wurtzite GaN in P63mc, Ag on Ga's site by DFT-HSE06 -> nearest-neighbor Ag-N distance (charge state -2) 2.21 angstrom, magnitude of the Ag displacement from its lattice site for defect charge -2 0.12 angstrom
InAl7N8 in Cm, Ag on Al's site, an ordered alloy, on the 2a site with 4 N neighbours at a mean 1.91 Å by DD-RSH-CAM (remark: this charge state isn't settled) -> nearest-neighbor Ag-N distance (charge state -1) 2.17 angstrom, magnitude of the Ag displacement from its lattice site for defect charge -1 0.01 angstrom, nearest-neighbor Ag-N distance (charge state -2) 2.27 angstrom, magnitude of the Ag displacement from its lattice site for defect charge -2 0.11 angstrom